Crystal & Space group & Case & Functional & Remark & Result \\
\hline
the reaction Ni(CH3N(CH2)CH2CH2N(CH3)CH3)Cl2* → NiCl2* + CH3N(CH2)CH2CH2N(CH3)CH3* on Al-terminated NiAl(100) & - & - & harmonic transition-state theory on optB88-vdW//rev-vdW-DF2 & the same calculation in rev-vdW-DF2 missed its lab check on barriers & log10 of the forward rate constant in s⁻¹ (200 °C) 6.7; log10 of the forward rate constant in s⁻¹ (300 °C) 8.1; log10 of the forward rate constant in s⁻¹ (400 °C) 9.2; log10 of the backward rate constant in s⁻¹ (300 °C, per site at unit coverages) 9.8 \\
bare monoclinic HfO2(-111) & - & F atom (bonded to C, and to Hf of the surface) of intact adsorbed hexafluorobutadiene, coverage 0.76 per nm² & r2SCAN+rVV10 & at best metastable, as a reacted form is lower & bond length F-C 1.46 Å; bond length F-Hf (to the surface) 2.40 Å; height above the adsorbate-free surface's top heavy atom 0.9 Å \\
bilayer of a-HfO2 on top of a-InGaZnO4 & - & O atom (bonded to 3 Hf at 2.10 to 2.13 Å; 4.4 Å from the defect's centre; 4.4 Å into the amorphous HfO2 from the interface) at interstitial O (charge -2; 5.8 Å into the amorphous HfO2 from the interface) in a stack & r2SCAN ΔSCF on HSE06 geometries & atoms' shifts narrowly missed their lab check; one small model of the interface; includes a wider rearrangement of the stack; atoms move off their sites & core-level O 1s binding-energy shift (relative to the same atom without the defect) 0.48 eV \\
polar orthorhombic HfO2 (space group 29) with cation-site Er at 6.25% and compensating O vacancies on 1.56% of the O sublattice & - & (111) film, εxx = εyy = -2%, single SQS cell (Hf30Er2O63), lowest unconstrained switching pathway found, 32 f.u. switched & PBEsol & not checked against measurements & switching barrier 33.1 meV per formula unit \\
unmodified copper (100) & - & ordered monolayer of the thiol C11H25NS (R-SH → RS* + ½ H2, R = 11-aminoundecyl), 5.26 × 10¹⁴ molecules/cm², 2 per cell & BEEF-vdW on rev-vdW-DF2 geometries & this kind of calculation missed its lab check; without the metal adatoms that real thiolates bind; such changes were mostly too negative & change in work function on coating -2.27 eV \\
alpha-quartz SiO2 & P3221 & silicon-site gallium paired with silicon-site aluminum (Ga_Si–Al_Si), charge -1, spin 1/2, about C1 symmetry, nucleus: Si with 4 O at 1.58 to 1.62 Å, 3.91 Å from the atom with the most spin & DD-PBE0 on HSE06 geometries & the isotropic part lacks core polarization & isotropic ²⁹Si hyperfine coupling a 0.60 MHz; axial ²⁹Si hyperfine coupling b (A∥ = a + 2b) -0.28 MHz \\
zinc-blende CdTe & F-43m & In on Cd's site next to a vacancy of Te, charge +1 & r2SCAN & such values missed their lab check, which had only other elements & initial-state Te 3d binding-energy shift from the perfect crystal (mean over 3 atoms 3.8 Å from the defect's centre) 0.07 eV; initial-state Cd 3d binding-energy shift from the perfect crystal (mean over 3 atoms 3.9 Å from the defect's centre) 0.63 eV; initial-state Te 3d binding-energy shift from the perfect crystal (mean over 6 atoms 4.8 Å from the defect's centre) 0.35 eV; initial-state Te 3d binding-energy shift from the perfect crystal (mean over 3 atoms 5.5 Å from the defect's centre) 0.40 eV \\
hydrogen-passivated Ge(100)-2×1 surface with one hydrogen atom on each dimer atom & - & etch step (*Ge)2(*GeH)GeCl + HF(g) → (*Ge)2GeClF + *GeH2 (HF breaking the Ge-Ge dimer bond), simulation cell of 1.28 nm² & transition-state theory on HSE06-D3(BJ)//r2SCAN+rVV10 with a ωB97M-V cluster correction & r2SCAN+rVV10 missed its lab check on barriers & log10 of the rate of crossing the barrier in s⁻¹ (from the gas at 1 Torr, per free site, 25 °C) -18.5; log10 of the rate of crossing the barrier in s⁻¹ (from the gas at 1 Torr, per free site, 250 °C) -9.1; log10 of the rate of crossing the barrier in s⁻¹ (from the gas at 1 Torr, per free site, 600 °C) -4.1; log10 of the rate constant of crossing the barrier in s⁻¹ (from the adsorbed state, 25 °C) -13.9; log10 of the rate constant of crossing the barrier in s⁻¹ (from the adsorbed state, 250 °C) -2.6; log10 of the rate constant of crossing the barrier in s⁻¹ (from the adsorbed state, 600 °C) 3.4 \\
am-Ga2O3 & - & O atom (bonded to 3 Ga; 1.76 Å from the defect) at an O vacancy (charge +2; the missing O was bonded to 3 Ga; nearest metals Ga at 1.8 Å, Ga at 2.5 Å, Ga at 2.5 Å, Ga at 2.5 Å and Ga at 3.1 Å) & LAK on r2SCAN geometries & such values missed their lab check; a learned potential made the glass; includes a lasting rearrangement of the glass & quadrupole coupling C_Q of ¹⁷O 5.82 MHz \\
gas-phase dissociative electron attachment e⁻ + TiH(vinyl)3 → TiH(vinyl)2⁻ (rearranged) + C2H3 & - & - & B2GP-PLYP-D3(BJ)//ωB97X-D3(BJ) & not checked against measurements & thermochemical threshold energy at 0 K 2.47 eV \\
orthorhombic Hf0.5Zr0.5O2(100) on amorphous SiO2 & - & O atom (bonded to 1 H at 0.98 Å, 1 Si at 1.64 Å and 1 Hf at 2.30 Å; bonded to the added H; 0.7 Å into the amorphous SiO2 from the interface) at an O vacancy with added H (charge +3; 1.4 Å into the amorphous SiO2 from the interface) in a stack & PBEsol ΔSCF on HSE06 geometries & atoms' shifts narrowly missed their lab check; one small model of the interface; the alloy is an ordered stand-in; includes a wider rearrangement of the stack; atoms move off their sites; the passivant doesn't stay bonded at the defect; includes this model's interface dipole & core-level O 1s binding-energy shift (relative to the mean line inside the orthorhombic Hf0.5Zr0.5O2 without the defect) 3.11 eV; initial-state part of the O 1s shift (relative to the mean line inside the orthorhombic Hf0.5Zr0.5O2 without the defect) 1.73 eV; final-state (screening) part of the O 1s shift (relative to the mean line inside the orthorhombic Hf0.5Zr0.5O2 without the defect) 1.38 eV \\
bare diamond(100), with symmetric dimers (2×1) & - & C atom (in CH3; bonded to 3 H, and to C of the surface) of reacted SiMe3(NMe2) (split into C4H12NSi (on C) and CH3 (on C)), adsorbate coverage of 0.99 per nm² & PBEsol ΔSCF on r2SCAN+rVV10 geometries & not checked against measurements; other products may be lower & core-level C 1s binding-energy shift (relative to C bonded to 3 H and Si in gaseous SiMe3(NMe2)) 0.09 eV \\
InN & - & indium-site titanium (Ti_In), charge state +1, free-carrier scattering neglected, defect concentration 1 × 10²⁰ cm⁻³, directionally averaged & PBEsol (partly with r2SCAN force constants) + T-matrix and Boltzmann transport & the same calculation in r2SCAN missed its lab check on dopants that give free carriers; the defect's scattering is probably a little low; from a small supercell, whose images affect the defect strongly; the host's gap nearly or wholly closes in this functional & lattice thermal conductivity at 300 K (free paths limited by boundaries to 20 nm) 9.60 W/(m K); lattice thermal conductivity at 300 K (free paths limited by boundaries to 100 nm) 21.2 W/(m K); lattice thermal conductivity at 300 K (free paths limited by boundaries to 1000 nm) 41.2 W/(m K) \\
amorphous In-Ga oxide (In:Ga = 3:1) & - & O atom (neighbours Ga at 1.85 Å (which has 4 O), In at 2.10 Å (6 O), In at 2.24 Å (6 O)), defect-free, quenched sample 5, 1 eV broadening, energy scale calibrated to ZnO's measured peak & r2SCAN with a full core hole & such values missed their lab check; a learned potential made the glass & onset of the O K-edge absorption (where the cross-section reaches 0.25 Mb) 531.80 eV; centroid of the O K-edge absorption (over 528 to 548 eV) 538.04 eV; peak energy of the O K-edge absorption (1st of 4 peaks) 533.6 eV; peak energy of the O K-edge absorption (2nd of 4 peaks) 536.4 eV; peak energy of the O K-edge absorption (3rd of 4 peaks) 540.7 eV; peak energy of the O K-edge absorption (4th of 4 peaks) 545.0 eV \\
rearranged amorphous Si3N4 with F and NH & - & one impact of a neutral 50 eV Ar atom, incident at 55° from the normal, on a line that passes 0.90 Å from H 0.7 Å above the top and 0.89 Å from N at the top, slab at 0 K, depths below the host's highest atom, negative above it & r2SCAN molecular dynamics & one trajectory, not a mean; a learned potential made the glass & distance from the projectile to its nearest atom (at 0.8 fs) 3.04 Å; distance from the projectile to its nearest atom (at 5 fs) 2.87 Å; distance from the projectile to its nearest atom (at 9.2 fs) 2.45 Å; distance from the projectile to its nearest atom (at 13.4 fs) 1.89 Å; distance from the projectile to its nearest atom (at 17.7 fs) 1.58 Å; distance from the projectile to its nearest atom (at 21.9 fs) 1.61 Å \\
cubic GaAs & F-43m & phosphorus on the gallium sublattice at the Ga-core 30° Shockley partial dislocation, Burgers vector 1/6⟨112⟩, line along ⟨110⟩, glide plane (111), core structure: glide set, with its core atoms paired along the line, one defect per 16.0 Å of line & HSE06 on r2SCAN geometries & not checked against measurements; includes the potential of a charged line, which depends on the cell & transition level above the bulk valence band (+2/+1, at the core) 0.90 eV; transition level above the bulk valence band (+1/0, at the core) 0.97 eV \\